Calculated properties

anti-NiAs-type NbN, F_N center, 1 out of 18
functional: r2SCAN meta-GGA
lattice constant a: 2.975 Å
lattice constant c: 5.629 Å
mean distance from the doped site to its 6 nearest neighbours: 2.320 Å
change in volume per atom: 1.184 %

rhombohedral Al4C3 in R-3m, rhombohedral, Na_Al center (1-fold site), 6.25% Na-doped
functional: mTASK
remark: doubtful: the moment doesn't fit the electron count, so bands are partly filled on this k-mesh
net spin moment of the cell: 1.375 μB
largest spin moment on one atom: 0.436 μB

LaAg4Zn in F-43m, cubic
functional: r2SCAN meta-GGA
density of states within about 0.4 eV of the Fermi level: 0.444 states/eV per atom

Sc3Pt2In in P4/mmm, (101) surface, 12.6 Å film
functional: r2SCAN meta-GGA
mean distance to the nearest neighbour: 2.752 Å
distance between the film's outermost nuclei: 11.29 Å
shortest distance between two atoms: 2.578 Å

HfPdNiAl in P63mc
functional: r2SCAN meta-GGA
energy of formation: -0.73 eV/atom

alpha-LaS2 in P21/c
functional: HSE06 hybrid DFT
theoretical band gap: 1.33 eV

SnWMoSeS5 in Cm
functional: PET-OMat-S (machine-learned potential)
remark: doubtful: it includes the strain energy of another functional's geometry
energy of formation: -0.44 eV/atom

Y2PtAl in P4/mmm, tetragonal, (110) slab, 12.5 Å thick film
functional: DFT-LDA
density of states within about 0.2 eV of the Fermi level: 0.658 states/eV per atom

TiTa2WN4 in P3m1, trigonal
functional: DFT (PBEsol)
energy of formation: -1.22 eV/atom

Cu2CoGeS4 in I-42m, Cd substituting for Cu, 1 in 8
functional: PBEsol+DMFT
remark: not the ground state
largest lasting moment of a d shell in the paramagnet: 2.785 μB
largest instantaneous moment of a d shell: 2.841 μB

Sr6Ru3O14 in P3
functional: v2-sregTM
remark: not the ground state
density of states within about 0.4 eV of the Fermi level: 0.265 states/eV per atom
spin polarisation near the Fermi level: -75.64 %
largest spin moment on one atom: 1.891 μB

PdCuGaO4 in Imma, orthorhombic, Sn_Pd center, 1 out of 4
functional: r2SCAN meta-GGA
theoretical gap between filled and empty levels: 0.151 eV